Simulation summary

## Sc₂InAlO₆ in #146, +2% biaxial (0001) strain at constant perpendicular cell length
r2SCAN results
electron effective mass m*: 0.50 m_e

## ZrPtS₄ in #12, +1.6% [001] uniaxial strain, lateral dimensions fixed
SCAN results
electron effective mass m*: 0.41 m_e